First-principles data

HfCl4 (P2/c) by rev-vdW-DF2 (remark: doubtful) → hole effective mass (harmonic mean over directions) 1.652 mₑ
Bi2N2Pb3Sr3 (P-3m1), at 1 gigapascals by PET-OMat-S (machine-learned potential) → V/N 27.9 Å³/atom
KOS2V2 (P4/mmm) by DFT-r2SCAN → bulk modulus K 61 GPa
Co5Ga4Al (P4/mmm), -1.5% uniaxial strain along [110] by HSE12s+SOC → theoretical E_gap 0.00 eV
Ag2Li2S4Ti (I-42m) by TASK → theoretical E_gap 2.52 eV
Au2F8Sn (P-1) by SevenNet-l3i5+D3(BJ) (machine-learned potential) → bulk modulus K 21 GPa
Fe9Hf2Sc (R-3m) by DFT-r2SCAN → magnetic moment 1.46 μB/atom
Zr4Ir4Si3Ge (Pm) by HISS → theoretical E_gap 0.00 eV
C3H6N10Te3 (P1), at 2 gigapascals by DFT (LDA) → density of electronic states g(E) within roughly 0.4 eV on either side of the Fermi level 0.143 states/eV per atom
La3RhSe2 (I4/mmm) by DFT-HSE06 (remark: without LO-TO splitting) → highest phonon wavenumber at q = 0 (without LO–TO splitting) 164 cm-1
CO2 (P4_2/mnm), relaxed from P42/mnm by PBEsol+D3(BJ) (remark: doubtful: it includes the strain energy of another functional's geometry) → E − E(Pa-3) 5.00 meV per atom
H6LiMnTl2 (P-3m1), at 2 gigapascals by MACE-MPA-0 (machine-learned potential) → V/N 11.9 Å³/atom
Hf2Ir3MoTi2 (I-4m2), -0.5% biaxial strain parallel to (001) by DFT-r2SCAN → lattice parameter a 4.513 Å, c 12.65 Å, calculated density 14.50 g/cm^3, mean nearest-neighbor separation 2.751 Å, distance from titanium to the closest atom in its first coordination shell 2.748 Å, distance from Ti to its farthest first-shell neighbor 3.191 Å
Rh2Cu2Zn (R-3m) by r²SCAN+rVV10 → V/N 12.8 Å³/atom
AuCl4K (C2/c), at the lattice parameters of RbAuCl4 by TPSSh → theoretical min. direct gap 2.912 eV
Cu3Nb2S8 (P-3m1), on the lattice of Pd3Nb2S8 by r²SCAN+rVV10 → maximum spin magnetic moment on a single atom 0.339 μB